Si_Sb in Ti2FePtSb2 (space group Fdd2) (1-in-8 replacement) was studied in PBEsol+SOC (remark: doubtful: the moment doesn't fit the electron count, so bands are partly filled on this k-mesh), where its net spin moment of the cell equals 0.777 μB, its largest spin moment on one atom equals 0.421 μB and its largest orbital moment on one atom, in size equals 0.012 μB.